Simulation summary

r²SCAN+rVV10 with HSE06 band edges predicts that P6₃mc InN(112̄0) on a Pna2₁ BiInO₃(110) substrate has a VBM of InN relative to BiInO₃ of 0.287 eV and a CBM of InN relative to BiInO₃ of -2.87 eV. r²SCAN+rVV10 gives WC-type ZrTe a r2SCAN+rVV10 work of adhesion Wad with α-Al₂O₃(0001) of 2.13 J m-2 and a Wad/W_coh on α-Al2O3(0001) (r2SCAN+rVV10) of 0.71.